Computed values

CCSD(T)//ωB97X-D3(BJ) predicts that the gas-phase ligand exchange AlCl3 + Zn(C2H5)2 → Al(C2H5)Cl2 + Zn(C2H5)Cl (remark: not checked against measurements) has a ΔH of reaction at 298 K of -18.1 kJ mol⁻¹.
PW6B95-D3(BJ)//ωB97X-D3(BJ) gives the gas-phase reaction HCl + Si(OH)3(Si(OH)3) → SiH(OH)3 + SiCl(OH)3 (second reactant: a molecular model of an oxygen vacancy, which is an Si-Si bond; surface modeled: silica) (remark: not checked against measurements) a ΔH of reaction at 298 K of -119.2 kJ mol⁻¹.
PBE0-D3(BJ) gives the gas-phase reaction MoHCp(CO)3 → MoHCp(CO)2 + CO (remark: the same calculation in ωB97M-V missed its lab check; a ground state's spin is unsure) a molar reaction enthalpy at 298 K of 231.5 kJ mol⁻¹ and an entropy of reaction at 298 K and 1 bar of 153 J/(mol K).
ωB97M-V//ωB97X-D3(BJ) predicts that the gas-phase reaction Hf(CH3O)(MeCp)2(CH3) + Si(NH2)4 → Hf(NHSi(NH2)3)(MeCp)2(CH3) + CH3OH (second reactant: a molecular model of an amino group; surface modeled: silicon nitride) (remark: not checked against measurements) has a ΔH of reaction at 298 K of 56.0 kJ mol⁻¹, a ΔrG(100 °C, 1 bar) of 62.3 kJ mol⁻¹, a ΔrG(200 °C, 1 bar) of 64.4 kJ mol⁻¹, a ΔrG(300 °C, 1 bar) of 66.6 kJ mol⁻¹ and a ΔrG(400 °C, 1 bar) of 68.8 kJ mol⁻¹.
CCSD(T)//ωB97X-D3(BJ) predicts that gas-phase ligand exchange between TaCl5 and AlI3 to form TaCl4I and AlClI2 (remark: not checked against measurements) has a ΔH of reaction at 298 K of 0.0 kJ mol⁻¹.
r2SCAN+rVV10//PBE0-D3(BJ) gives the gas-phase reaction Rh(acac)(cod) → Rh(cyclo[CH2CH2CHCHCH2CHCHCH])(acac) + H (acac: acetylacetonate, cod: 1,5-cyclooctadiene) (remark: not checked against measurements) a molar reaction enthalpy at 298 K of 350.7 kJ mol⁻¹.
ωB97M-V//ωB97X-D3(BJ) predicts that the ligand-exchange reaction ScCl3 + Al(N(CH3)2)3 → Sc(N(CH3)2)Cl2 + Al(N(CH3)2)2Cl in the gas phase (remark: not checked against measurements) has a ΔH of reaction at 298 K of -1.8 kJ mol⁻¹, a ΔrG(100 °C, 1 bar) of -10.7 kJ mol⁻¹, a ΔrG(200 °C, 1 bar) of -13.0 kJ mol⁻¹, a ΔrG(300 °C, 1 bar) of -15.2 kJ mol⁻¹ and a ΔrG(400 °C, 1 bar) of -17.5 kJ mol⁻¹.
PW6B95-D3(BJ)//ωB97X-D3(BJ) predicts that the gas-phase reaction Hf(MeCp)2(CH3)2 + SiH3OH → Hf(OSiH3)(MeCp)(CH3)2 + MeCpH (second reactant: a molecular model of a lone silanol, in its smallest model; surface modeled: silica; MeCpH: 1-methylcyclopentadiene) (remark: not checked against measurements) has a ΔH of reaction at 298 K of 1.4 kJ mol⁻¹.